First-principles data

rhombohedral Mn2SbBi (R-3m, No. 166); DFT (PBEsol); polycrystalline P-wave velocity 3.382 km/s; transverse wave speed c_T in a polycrystalline solid 1.744 km/s; Debye temperature Θ_D from the average sound velocity 209.2 K
cubic Ga4AsBi3 (P-43m, No. 215); PET-MAD-S 1.6 (machine-learned potential); polycrystalline P-wave velocity 3.458 km/s; transverse wave speed c_T in a polycrystalline solid 1.973 km/s; Debye temperature Θ_D from the average sound velocity 211.0 K
PdNi2Al (P4/mmm); DFT (PBEsol); polycrystalline P-wave velocity 5.975 km/s; transverse wave speed c_T in a polycrystalline solid 3.119 km/s; Debye temperature Θ_D from the average sound velocity 452.8 K
cubic TiVFeCo (F-43m, No. 216); MACE-MPA-0 (machine-learned potential); polycrystalline P-wave velocity 5.573 km/s; transverse wave speed c_T in a polycrystalline solid 2.514 km/s; Debye temperature Θ_D from the average sound velocity 363.9 K
orthorhombic MgIrRuFeC (Pmmm, No. 47); HSE06 hybrid DFT (remark: not the ground state); polycrystalline P-wave velocity 5.918 km/s; transverse wave speed c_T in a polycrystalline solid 3.244 km/s; Debye temperature Θ_D from the average sound velocity 459.3 K
monoclinic CuNCO (Pm, No. 6); rev-vdW-DF2; polycrystalline P-wave velocity 3.757 km/s; transverse wave speed c_T in a polycrystalline solid 1.949 km/s; Debye temperature Θ_D from the average sound velocity 289.4 K
Cr3Si-type V3Pt; PET-OMat-S (machine-learned potential); polycrystalline P-wave velocity 5.550 km/s; transverse wave speed c_T in a polycrystalline solid 2.856 km/s; Debye temperature Θ_D from the average sound velocity 395.8 K
RuZn7 (Fm-3m); PET-OMat-S (machine-learned potential); polycrystalline P-wave velocity 4.396 km/s; transverse wave speed c_T in a polycrystalline solid 2.270 km/s; Debye temperature Θ_D from the average sound velocity 311.0 K
Ti6RuTeSe (P-62c); DFT (PBEsol); polycrystalline P-wave velocity 5.790 km/s; transverse wave speed c_T in a polycrystalline solid 3.047 km/s; Debye temperature Θ_D from the average sound velocity 398.3 K
Ta3TiMn8Ga4 (Pm-3m); PET-OMat-S (machine-learned potential); polycrystalline P-wave velocity 5.623 km/s; transverse wave speed c_T in a polycrystalline solid 3.176 km/s; Debye temperature Θ_D from the average sound velocity 444.2 K
cubic Sc2RuPt (Fm-3m, No. 225); PET-MAD-S 1.6 (machine-learned potential); polycrystalline P-wave velocity 4.728 km/s; transverse wave speed c_T in a polycrystalline solid 2.406 km/s; Debye temperature Θ_D from the average sound velocity 313.9 K
hexagonal triiron nitride (P-6m2, No. 187); DFT (PBEsol); polycrystalline P-wave velocity 6.990 km/s; transverse wave speed c_T in a polycrystalline solid 3.822 km/s; Debye temperature Θ_D from the average sound velocity 609.4 K